Compound	Symmetry	Method	Calculated band gap [eV]
RbAu₂AsS₄	I222	PBEsol	0.9